At the HSE06 level, tripotassium hydrogen diselenate (K$_{3}$HSe$_{2}$O$_{8}$) (No. 12) shows an avg. distance from K to its 9 NNs of 2.974 angstrom.